When F on O's site in HfO2 [Pca21] (charge 0, spin 1/2, on the O site with 3 Hf at a mean 2.10 Å, about C1 symmetry, nucleus: O with 4 Hf at 2.12 to 2.21 Å, 2.14 Å from the atom with the most spin) is calculated with DFT-HSE06 (remark: this charge is never the stable one; the electron may be partly the host's own), the site-projected net spin of p character (PAW sphere) is 0.024 electrons. When a defect pair of a missing oxygen atom and an aluminum atom occupying a titanium lattice site (VO–AlTi) in rutile titanium dioxide [P42/mnm] (charge 0, spin 1/2, about C1 symmetry, nucleus: O with 3 Ti at 1.87 to 2.01 Å, 2.01 Å from the atom with the most spin) is calculated with DFT-HSE06, the site-projected net spin of p character (PAW sphere) is -0.011 electrons. When a silver atom occupying a gallium lattice site (AgGa) in IGZO (InGaZnO4) [P2/m] (Ga and Zn ordered in rows, charge -1, spin 1/2, about Cs symmetry, nucleus: O with 2 Zn at 1.91 Å, 1 Ga at 1.96 Å and 1 Ag at 2.23 Å, 2.23 Å from the atom with the most spin) is calculated with DFT-HSE06, the site-projected net spin of p character (PAW sphere) is 0.057 electrons. When a chromium atom occupying a gallium lattice site (CrGa) in beta-gallium oxide [C2/m] (charge +1, spin 1, on the Ga site with 6 O at a mean 2.00 Å, about Cs symmetry, nucleus: O with 2 Ga at 1.86 to 2.01 Å and 1 Cr at 1.88 Å, 1.88 Å from the atom with the most spin, mean of 2 alike) is calculated with DFT-HSE06, the site-projected net spin of p character (PAW sphere) is -0.009 electrons. When Mg on Al's site next to a vacancy of O in α-Al2O3 [R-3c] (charge 0, spin 1/2, about C1 symmetry, nucleus: O with 4 Al at 1.88 to 1.96 Å, 4.2 Å from the atom with the most spin) is calculated with DFT-HSE06, the site-projected net spin of p character (PAW sphere) is 0.021 electrons. We ran DFT-HSE06 on a defect pair of a nitrogen atom occupying an oxygen lattice site and a copper atom occupying a zinc lattice site (NO–CuZn) in wurtzite zinc oxide (charge +2, spin 1, about Cs symmetry, nucleus: O with 1 N at 1.36 Å and 2 Zn at 2.11 Å, 1.36 Å from the atom with the most spin) and found that its site-projected net spin of p character (PAW sphere) is 0.174 electrons. We ran DFT-HSE06 on a chlorine atom occupying an oxygen lattice site (ClO) in monoclinic zirconia [P21/c] (charge +2, spin 1/2, on the O site with 3 Zr at a mean 2.09 Å, about C1 symmetry, nucleus: O with 3 Zr at 2.15 to 2.33 Å and 1 Cl at 2.40 Å, with the most spin) (remark: this charge is never the stable one) and found that its site-projected net spin of p character (PAW sphere) is 0.610 electrons. We ran DFT-HSE06 on an iron atom occupying an indium lattice site (FeIn) in bixbyite indium oxide (charge +1, spin 2, on the In site with 6 O at a mean 2.19 Å, about C2 symmetry, nucleus: O with 3 In at 2.14 to 2.22 Å and 1 Fe at 2.15 Å, 2.15 Å from the atom with the most spin, mean of 2 alike) and found that its site-projected net spin of p character (PAW sphere) is 0.106 electrons. We ran DFT-HSE06 on a gallium atom occupying a hafnium lattice site (GaHf) in ordered Hf0.5Zr0.5O2 [Pc] (polar orthorhombic phase, Hf and Zr in alternate (001) planes, charge +1, spin 1, about C1 symmetry, nucleus: O with 1 Ga at 1.95 Å and 2 Zr at 2.05 to 2.20 Å, 2.73 Å from the atom with the most spin) (remark: a lower, rearranged state exists) and found that its site-projected net spin of p character (PAW sphere) is 0.036 electrons. When a defect pair of a nitrogen atom occupying an oxygen lattice site and a magnesium atom occupying a silicon lattice site (NO–MgSi) in α-quartz silica [P3221] (charge -1, spin 1, about C1 symmetry, nucleus: O with 2 Si at 1.60 to 1.62 Å, 2.71 Å from the atom with the most spin) is calculated with DFT-HSE06, the site-projected net spin of p character (PAW sphere) is 0.012 electrons. We ran DFT-HSE06 on a copper atom occupying a gallium lattice site (CuGa) in wurtzite gallium nitride [P63mc] (charge -1, spin 1/2, about Cs symmetry, nucleus: N with 3 Ga at 1.92 Å and 1 Cu at 1.96 Å, 1.96 Å from the atom with the most spin) and found that its site-projected net spin of p character (PAW sphere) is 0.092 electrons. When a defect pair of a missing silicon atom and a missing oxygen atom (VSi–VO) in sinoite (disilicon dinitride oxide) (charge 0, spin 1, about C1 symmetry, nucleus: N with 2 Si at 1.65 to 1.66 Å, 3.04 Å from the atom with the most spin) is calculated with DFT-HSE06 (remark: the ground state is unsure), the site-projected net spin of p character (PAW sphere) is 0.141 electrons. When a missing silicon atom (VSi) in zircon-type hafnium silicate (charge +1, spin 3/2, about Cs symmetry, nucleus: O with 1 O at 1.31 Å and 2 Hf at 2.15 to 2.79 Å, 5.59 Å from the atom with the most spin) is calculated with DFT-HSE06 (remark: this charge is never the stable one; a lower, rearranged state exists; the state is in doubt; the ground state is unsure), the site-projected net spin of p character (PAW sphere) is 0.387 electrons. We ran DFT-HSE06 on a defect pair of a missing silicon atom and a carbon atom occupying a silicon lattice site (VSi–CSi) in β-silicon nitride [P63/m] (charge 0, spin 1, about C1 symmetry, nucleus: N with 2 Si at 1.63 to 1.64 Å, 2.97 Å from the atom with the most spin) (remark: the ground state is unsure) and found that its site-projected net spin of p character (PAW sphere) is 0.059 electrons. We ran DFT-HSE06 on a defect pair of hydrogen in an interstitial position and a missing tin atom (H_{i}–V_{Sn}) in rutile tin dioxide [P42/mnm] (charge -2, spin 1/2, about C1 symmetry, nucleus: O with 2 Sn at 2.07 to 2.10 Å, with the most spin) and found that its site-projected net spin of p character (PAW sphere) is 0.724 electrons. We ran DFT-HSE06 on a missing oxygen atom (VO) in argutite (germanium dioxide) (charge +1, spin 1/2, about C2v symmetry, nucleus: O with 3 Ge at 1.85 to 1.95 Å, 3.35 Å from the atom with the most spin, mean of 4 alike) (remark: this charge is never the stable one) and found that its site-projected net spin of p character (PAW sphere) is 0.010 electrons. We ran DFT-HSE06 on a vacancy of O next to a vacancy of O in MgO [Fm-3m] (charge +1, spin 1/2, about D2h symmetry, nucleus: O with 6 Mg at 2.05 to 2.12 Å, 2.09 Å from the atom with the most spin, mean of 4 alike) and found that its site-projected net spin of p character (PAW sphere) is 0.007 electrons. When a defect pair of a native nitrogen interstitial and hydrogen in an interstitial position (N_{i}–H_{i}) in wurtzite aluminum nitride [P63mc] (charge -1, spin 1/2, about Cs symmetry, nucleus: N with 1 H at 1.01 Å and 3 Al at 1.78 to 1.95 Å, part of the defect, 2.0 Å from the atom with the most spin) is calculated with DFT-HSE06 (remark: this charge is never the stable one), the site-projected net spin of p character (PAW sphere) is 0.117 electrons.